DFT results

Crystal, Symmetry, Case, Functional, Remark, Result
Cr2TaSiC4, P3m1, at 4.5 GPa, DFT-HSE06, -, density of states within about 0.2 eV of the Fermi level 0.234 states/eV per atom; spin polarisation near the Fermi level -25.53 %; largest spin moment on one atom 2.140 μB
LiFeSeS, I212121, -, AM05, not the ground state; doubtful, density of states within about 0.2 eV of the Fermi level 0.797 states/eV per atom
3R-NbSe2, R3m, -, r2SCAN+rVV10, -, density of states within about 0.2 eV of the Fermi level 0.921 states/eV per atom; mean Fermi velocity 2.332 10⁵ m/s
D019 AlLa3, -, -, DFT-r2SCAN, -, density of states within about 0.2 eV of the Fermi level 1.074 states/eV per atom
α-ZrSi, Pnma, -, optPBE-vdW, -, density of states within about 0.2 eV of the Fermi level 0.262 states/eV per atom; energy relative to the Cmcm structure -0.93 meV/atom
ZnZrSb2, Amm2, -, DFT-PBEsol, -, "density of states within about 0.2 eV of the Fermi level 0.606 states/eV per atom; Drude plasma energy (mean over directions) 5.126 eV; resistivity times mean free path, ρλ (mean over directions) 12.50 10⁻¹⁶ Ω m²"
In2Te, Cmcm, +2% isotropic strain within the (100) plane, r2SCAN+SOC, -, "density of states within about 0.2 eV of the Fermi level 0.345 states/eV per atom; energy relative to the unstrained cell 4.086 meV/atom; mean in-plane stress, positive in tension 1.022 GPa"
Al3Ir4Hf, P4/mmm, -, DFT (LDA), -, density of states within about 0.2 eV of the Fermi level 0.233 states/eV per atom
AuCuY2, Fm-3m, -, SCAN+rVV10, -, density of states within about 0.2 eV of the Fermi level 0.511 states/eV per atom; mean Fermi velocity 5.110 10⁵ m/s
MnPt7, Fm-3m, -, WC, not the ground state, density of states within about 0.2 eV of the Fermi level 1.252 states/eV per atom; spin polarisation near the Fermi level 5.38 %; largest spin moment on one atom 4.128 μB
MgLu3O, Pm-3m, on the lattice of MgLa3O, WC, -, density of states within about 0.2 eV of the Fermi level 0.841 states/eV per atom
PdSb2, Pnnm, -, optB88-vdW, -, density of states within about 0.2 eV of the Fermi level 0.429 states/eV per atom
CsCl-type RuTi, -, applied [001]–[110] shear of +6.75%, DFT (LDA), -, density of states within about 0.2 eV of the Fermi level 0.260 states/eV per atom; mean Fermi velocity 7.394 10⁵ m/s; energy relative to the unstrained cell 18.55 meV/atom; shear stress 6.495 GPa
InSH, P-6m2, on the lattice of LaSH, DFT-r2SCAN, -, density of states within about 0.2 eV of the Fermi level 0.438 states/eV per atom; mean Fermi velocity 4.500 10⁵ m/s
NiHf2La, P4/mmm, -, DFT-HSE06, -, density of states within about 0.2 eV of the Fermi level 0.806 states/eV per atom
BiNiIn, F-43m, at the lattice parameters of InNiSb, DFT-r2SCAN, -, density of states within about 0.2 eV of the Fermi level 0.352 states/eV per atom; mean Fermi velocity 8.303 10⁵ m/s; largest spin moment on one atom 0.000 μB